RPBE ΔSCF on r2SCAN+rVV10 geometries gives a surface Ru atom (bonded to H and 9 Ru, and to Si of the adsorbate; 1.1 Å below the adsorbate-free surface's top heavy atom) beside reacted SiH2(NMe2)2 (split into C4H12N2Si (on O and Ru) and 2 × H (on Ru)) on O(2×2)/Ru(0001) surface with hcp-site O at 1/4 ML coverage (adsorbed at an areal density of 0.99/nm²) (remark: its lab check passed, but had no case like this; other products may be lower) a core-level Ru 3d5/2 binding energy (from the Fermi level, calibrated to one measured line) of 279.72 eV and a core-level Ru 3d5/2 binding-energy shift (relative to the substrate's own line) of -0.28 eV.